DFT results

CH2CCH2 adsorbed on Al-terminated RuAl(100)
functional: r²SCAN+rVV10//rev-vdW-DF2
remark: the same calculation in rev-vdW-DF2 missed its lab check on binding energies
adsorption free energy in the harmonic approximation at 200 °C and 10 Pa: -0.41 eV
adsorption free energy in the harmonic approximation at 300 °C and 10 Pa: -0.14 eV
adsorption free energy in the harmonic approximation at 400 °C and 10 Pa: 0.12 eV

Al[N(CH₃)₂]2I adsorbate on the Al-terminated Al₃Ta(110) slab
functional: r²SCAN+rVV10//rev-vdW-DF2
remark: the same calculation in rev-vdW-DF2 missed its lab check on binding energies
adsorption free energy in the harmonic approximation at 200 °C and 10 Pa: -1.78 eV
adsorption free energy in the harmonic approximation at 300 °C and 10 Pa: -1.45 eV
adsorption free energy in the harmonic approximation at 400 °C and 10 Pa: -1.13 eV

atomic F adsorbed on Si-terminated hexagonal MoSi2(10-11)
functional: optB88-vdW//rev-vdW-DF2
remark: the same calculation in rev-vdW-DF2 missed its lab check on binding energies
adsorption free energy in the harmonic approximation at 200 °C and 10 Pa: -4.09 eV
adsorption free energy in the harmonic approximation at 300 °C and 10 Pa: -3.89 eV
adsorption free energy in the harmonic approximation at 400 °C and 10 Pa: -3.68 eV

cyclo[C(CHCH3)CHCHCHCH] adsorbed on Ru(10-11)
functional: r²SCAN+rVV10//rev-vdW-DF2
remark: the same calculation in rev-vdW-DF2 missed its lab check on binding energies
adsorption free energy in the harmonic approximation at 200 °C and 10 Pa: -3.07 eV
adsorption free energy in the harmonic approximation at 300 °C and 10 Pa: -2.76 eV
adsorption free energy in the harmonic approximation at 400 °C and 10 Pa: -2.46 eV

Mo((CH3)3CN)2(N(CH3)2)2 adsorbed on Si-terminated Mo5Si3(110)
functional: r²SCAN+rVV10//rev-vdW-DF2
remark: the same calculation in rev-vdW-DF2 missed its lab check on binding energies; some starts fell apart, so it may be short-lived
adsorption free energy in the harmonic approximation at 200 °C and 10 Pa: -0.70 eV
adsorption free energy in the harmonic approximation at 300 °C and 10 Pa: -0.32 eV
adsorption free energy in the harmonic approximation at 400 °C and 10 Pa: 0.06 eV

N(CH₃)₃ adsorbed on the Co(0001) surface
functional: optB88-vdW//rev-vdW-DF2
remark: the same calculation in rev-vdW-DF2 missed its lab check on binding energies
adsorption free energy in the harmonic approximation at 200 °C and 10 Pa: 0.18 eV
adsorption free energy in the harmonic approximation at 300 °C and 10 Pa: 0.43 eV
adsorption free energy in the harmonic approximation at 400 °C and 10 Pa: 0.68 eV

AlF adsorbed on the Mo(321) surface
functional: RPBE//rev-vdW-DF2
remark: the same calculation in rev-vdW-DF2 missed its lab check on binding energies
adsorption free energy in the harmonic approximation at 200 °C and 10 Pa: -1.62 eV
adsorption free energy in the harmonic approximation at 300 °C and 10 Pa: -1.39 eV
adsorption free energy in the harmonic approximation at 400 °C and 10 Pa: -1.16 eV

HBr adsorbed on Si-terminated tetragonal WSi2(112)
functional: r²SCAN+rVV10//rev-vdW-DF2
remark: the same calculation in rev-vdW-DF2 missed its lab check on binding energies
adsorption free energy in the harmonic approximation at 200 °C and 10 Pa: 0.70 eV
adsorption free energy in the harmonic approximation at 300 °C and 10 Pa: 0.90 eV
adsorption free energy in the harmonic approximation at 400 °C and 10 Pa: 1.10 eV

N₂ adsorbed on the Rh(211) surface
functional: rev-vdW-DF2
remark: this method missed its lab check on binding energies
adsorption free energy in the harmonic approximation at 200 °C and 10 Pa: 0.24 eV
adsorption free energy in the harmonic approximation at 300 °C and 10 Pa: 0.45 eV
adsorption free energy in the harmonic approximation at 400 °C and 10 Pa: 0.66 eV

Al(CH₃)₂Cl adsorbed on the Al-terminated Al₃Ti(110) surface
functional: optB88-vdW//rev-vdW-DF2
remark: the same calculation in rev-vdW-DF2 missed its lab check on binding energies; an adsorbate has partly split; some starts fell apart, so it may be short-lived
adsorption free energy in the harmonic approximation at 200 °C and 10 Pa: 0.27 eV
adsorption free energy in the harmonic approximation at 300 °C and 10 Pa: 0.53 eV
adsorption free energy in the harmonic approximation at 400 °C and 10 Pa: 0.78 eV

NHNH adsorbed on the Pt(111) surface
functional: rev-vdW-DF2
remark: this method missed its lab check on binding energies
adsorption free energy in the harmonic approximation at 200 °C and 10 Pa: -0.29 eV
adsorption free energy in the harmonic approximation at 300 °C and 10 Pa: -0.03 eV
adsorption free energy in the harmonic approximation at 400 °C and 10 Pa: 0.23 eV

AlFI₂ adsorbed on the Al-terminated (110) surface of γ-TiAl
functional: RPBE//rev-vdW-DF2
remark: the same calculation in rev-vdW-DF2 missed its lab check on binding energies; some starts fell apart, so it may be short-lived
adsorption free energy in the harmonic approximation at 200 °C and 10 Pa: -0.13 eV
adsorption free energy in the harmonic approximation at 300 °C and 10 Pa: 0.14 eV
adsorption free energy in the harmonic approximation at 400 °C and 10 Pa: 0.41 eV

SiCl₃CH₃ on Si-terminated RhSi(011) in the MnP structure, indexed with b < a < c
functional: optB88-vdW//rev-vdW-DF2
remark: the same calculation in rev-vdW-DF2 missed its lab check on binding energies
adsorption free energy in the harmonic approximation at 200 °C and 10 Pa: 0.62 eV
adsorption free energy in the harmonic approximation at 300 °C and 10 Pa: 0.85 eV
adsorption free energy in the harmonic approximation at 400 °C and 10 Pa: 1.09 eV

SiH2Cl2 adsorbed on Si-terminated PtSi(011) (axes b < a < c)
functional: optB88-vdW//rev-vdW-DF2
remark: the same calculation in rev-vdW-DF2 missed its lab check on binding energies
adsorption free energy in the harmonic approximation at 200 °C and 10 Pa: 0.70 eV
adsorption free energy in the harmonic approximation at 300 °C and 10 Pa: 0.92 eV
adsorption free energy in the harmonic approximation at 400 °C and 10 Pa: 1.15 eV

CpH adsorbed on Si-terminated NiSi2(111)
functional: optB88-vdW//rev-vdW-DF2
remark: the same calculation in rev-vdW-DF2 missed its lab check on binding energies
adsorption free energy in the harmonic approximation at 200 °C and 10 Pa: -0.07 eV
adsorption free energy in the harmonic approximation at 300 °C and 10 Pa: 0.22 eV
adsorption free energy in the harmonic approximation at 400 °C and 10 Pa: 0.50 eV

BH₃ adsorbed on the W(110) surface
functional: r²SCAN+rVV10//rev-vdW-DF2
remark: the same calculation in rev-vdW-DF2 missed its lab check on binding energies
adsorption free energy in the harmonic approximation at 200 °C and 10 Pa: -2.25 eV
adsorption free energy in the harmonic approximation at 300 °C and 10 Pa: -2.00 eV
adsorption free energy in the harmonic approximation at 400 °C and 10 Pa: -1.75 eV